Simulation summary

rev-vdW-DF2 gives a bilayer of H-MoSTe (S-Mo-Te from the bottom) sliding from AbA BcB to AbA CaC stacking (sites lettered from the bottom, anions in capitals) (remark: not checked against measurements; rough, as the gap is nearly or fully closed) a change in the electrostatic potential jump, upper minus lower vacuum of 36.3 mV and a switchable 2D polarization (half the absolute change in out-of-plane dipole moment per unit area) of 0.161 pC/m. r²SCAN predicts that an In atom (bonded to 5 O; 2.75 Å from the defect) at two interstitial H from a split H2 (charge 0; as one H on metal and a hydroxyl; the metals nearest to either H are Zn at 1.6 Å, Zn at 2.4 Å, In at 2.5 Å, Zn at 2.6 Å and In at 2.7 Å) in amorphous In-Zn mixed oxide with a molar In-to-Zn ratio of 2:1 (remark: not checked against measurements; a learned potential made the glass; with the core hole its sign may differ) has an initial-state contribution to the In 1s binding energy shift from the average over In atoms in the defect-free film of -0.01 eV and an initial-state indium 1s core-electron binding energy minus that of the same atom without the defect of -0.03 eV. PBE0-D3(BJ)//ωB97X-D3(BJ) predicts that the gas-phase protolysis Rh(CH2CHCH2)(CO)2 + CH3SH → Rh(CH3S)(CO)2 + CH3CHCH2 (remark: the same calculation in ωB97M-V missed its lab check on activation energies; the saddle lies below the separated products) has a 298 K activation enthalpy for the singlet channel measured from the separated-reactant asymptote of 15.3 kJ mol⁻¹. HSE06 on r2SCAN geometries gives an O atom (bonded to 4 In; 3.57 Å from the defect) at an O vacancy with one H 2.2 Å away (charge -1; as H on metal; the missing O was bonded to 4 In; the metals nearest to the vacant site are In at 1.8 Å, In at 2.0 Å, In at 2.4 Å, In at 2.6 Å and In at 3.7 Å) in a-In–Ga–Zn–O with cation ratio In:Ga:Zn = 3:1:1 (remark: such values missed their lab check; a learned potential made the glass; it may ionize in a larger cell; metals trap two of the electrons, and in HSE06 such forms are almost never as stable as charge +1) an oxygen-17 quadrupolar coupling C_Q of -2.00 MHz. transition-state theory on RPBE//r2SCAN+rVV10 gives the reaction C2H5* + H* → C2H6(g) (recombinative desorption) at two top atoms that face each other across a trough (Ga-C2H5 and N-H) on otherwise uncovered (10-10) surface of GaN (surface cell area 1.32 nm²) (remark: r2SCAN+rVV10 missed its lab check on barriers; this method's largest rise lies between other states) a decadic logarithm of the kinetic constant in 1/s from the starting configuration of the reaction path at 700 °C of 5.8, a decadic logarithm of the kinetic constant in 1/s from the starting configuration of the reaction path at 900 °C of 7.1 and a decadic logarithm of the kinetic constant in 1/s from the starting configuration of the reaction path at 1100 °C of 7.9. HISS predicts that a Si dangling bond (backed by three Si, a centre of the Pb family) with N in place of the Si near the interface of Si(001)/Si2N2O interface (depth in Si = 0.9 Å, relative to interface 1) (remark: one site in one model; one charge is only metastable; a nearby site is lower; a lower state of another sort isn't counted; the same calculation in HSE06 missed its lab check) has a +1/0 CTL with respect to the VBM of Si of -0.13 eV. r2SCAN-D4//ωB97X-D3(BJ) gives the gas-phase abstraction Ir(acac)(cod) + CH3 → Ir(cyclo[CH2CH2CHCHCH2CHCHCH])(acac) + CH4 (acac: acetylacetonate, cod: 1,5-cyclooctadiene) (remark: the same calculation in ωB97M-V missed its lab check on activation energies) an activation enthalpy ΔH‡ at 298 K for the doublet pathway from isolated reactants of 17.4 kJ mol⁻¹. harmonic transition-state theory on rev-vdW-DF2 predicts that the dissociation of adsorbed CH3CCH into adsorbed CH2CCH and H on the Co/Si-terminated CoSi2(110) surface (remark: this method missed its lab check on barriers) has a decadic logarithm of the forward rate coefficient in s⁻¹ at 200 °C of 2.1, a decadic logarithm of the forward rate coefficient in s⁻¹ at 300 °C of 4.0, a decadic logarithm of the forward rate coefficient in s⁻¹ at 400 °C of 5.3, a log10 kb (s⁻¹ per site, unit coverages) at 300 °C of 8.5 and a base-10 logarithm of the reactive sticking coefficient at 300 °C of 0.0. PBEsol on HSE06 geometries gives a pair made of a tin atom occupying a gallium lattice site and a vacant gallium site in zinc blende GaAs in F-43m, cubic (charge 0, spin 1, about Cs symmetry, nucleus: Sn with 4 As at 2.58 to 2.61 Å, part of the defect, 5.93 Å from the atom with the most spin) (remark: probably depends on the cell's size; the isotropic part lacks core polarization) a ¹¹⁹Sn isotropic hyperfine parameter of -20.9 MHz and an A_dip(¹¹⁹Sn) (A∥ = A_iso + 2A_dip) of -4.30 MHz. LAK on r2SCAN geometries predicts that an O atom (bonded to 2 In and 1 Ga at 1.79 to 2.14 Å) in amorphous In-Ga mixed oxide with a molar In-to-Ga ratio of 1:1 (defect-free, melt-quenched sample 5) (remark: such values missed their lab check; a learned potential made the glass) has an oxygen-17 quadrupolar coupling C_Q of 4.81 MHz. r2SCAN-D4//ωB97X-D3(BJ) predicts that the gas-phase ion-pair formation e⁻ + NbCl4(OSiMe3) → NbCl3(OSiMe3)⁺ + Cl⁻ + e⁻ (remark: not checked against measurements) has a thermodynamic energy threshold E_thr at 0 K of 6.42 eV. HSE06 at r2SCAN's lattice gives a carbon atom occupying an arsenic lattice site in cubic BAs in F-43m, cubic (charge -1, Td symmetry, local vibrational mode: the 2nd highest of 4, mostly of atoms other than the defect's C, 3-fold degenerate, in a phonon gap) (remark: its lab check passed, but had no case like this) an ω_harm (64-site cell, 1 k-point) of 595 cm^-1. rev-vdW-DF2//r2SCAN+rVV10 gives the ligand transfer F* + Al(CH3)3 → CH3* + AlF(CH3)2, which hands CH3 to a top Sc atom (originally bonded to 5 F) on (100) ScF3 at the fivefold site (surface unit cell of 1.62 nm²) (remark: r2SCAN+rVV10 missed its lab check on barriers; a lower path may exist; no saddle was found) an activation energy from the adsorbed state of 2.20 eV. r²SCAN predicts that Al on Ge's site next to interstitial F in diamond-cubic Ge in Fd-3m (at the measured lattice, charge -2, C3v symmetry, atom: the defect's F, with 1 Al and 9 Ge as neighbours) has an ωE (stiffest axis, all other atoms clamped) of 413 cm^-1, a middle principal Einstein frequency of the atom with the rest of the lattice held fixed of 236 cm^-1 and an Einstein wavenumber along the softest principal axis (all other atoms fixed) of 235 cm^-1. PBEsol ΔSCF on r2SCAN geometries predicts that an added Al atom (bonded to 6 O at 1.89 to 2.11 Å; 2.1 Å into the amorphous Al2O3 from the electrode's outer plane) at Al on N's site (2.1 Å into the amorphous Al2O3 from the electrode's outer plane) in a stack of metal-insulator-metal stack (amorphous Al2O3, TiN(001) electrodes, O excess of 5.2 atoms/nm²) (remark: atoms' shifts narrowly missed their lab check; one small model of the interface; the stack has a lower, rebuilt form; includes a wider rearrangement of the stack; atoms move off their sites; the oxide's binding energies are probably too high) has an Al 2p BE (vs. EF, calibrated to one measured line) of 75.37 eV. r²SCAN gives a Zn atom (bonded to 5 O and 1 H; to 5 O without the defect; 1.86 Å from the defect) at interstitial H (charge -1; as H on metal; nearest metals Zn at 1.6 Å, Zn at 1.9 Å, In at 2.0 Å, Zn at 2.2 Å and In at 3.4 Å) in a-In–Ga–Zn–O with cation ratio In:Ga:Zn = 5:1:6 (remark: not checked against measurements; a learned potential made the glass; usually not the lowest form at this charge; without the cell's charged background, about 0.2 eV higher per unit of positive charge; with the core hole its sign may differ) an initial-state contribution to the Zn 1s binding energy shift from the average over Zn atoms in the defect-free film of 0.16 eV and an initial-state zinc 1s core-electron binding energy minus that of the same atom without the defect of 0.02 eV.